| Compound | Symmetry | Case | Theory | Result |
|---|---|---|---|---|
| CdZn4S3Te2 | R3m | - | HSE | volume 25 Å³/atom |
| BaAg3Pb | Fmm2 | - | r²SCAN | volume 27 Å³/atom |
| BaSrMg2 | P4/mmm | - | vdW-DF3-opt2 | formation energy -0.1 eV/atom |
| Ga3Al2N4P | Cm | +2% biaxial strain in the (010) plane | HSE | volume 13 Å³/atom |